Sr2NF (space group Fd-3m), (001) surface, 10.6 Å film by DFT (PBEsol) -> ionisation energy 2.5 eV
MnFeCoPt (space group #99), Ni substituting for Mn (Ni_Mn) (next to 1 Co, 8 Fe and 5 Mn), 16.7% Ni by DFT (PBEsol) -> electronic density of states near the Fermi level (within about 0.4 eV) 1.213 states/eV per atom, electron spin polarization in an energy window around EF -8.46 %, total spin moment per cell 40.45 Bohr magnetons, highest spin magnetic moment among all atomic sites 2.994 Bohr magnetons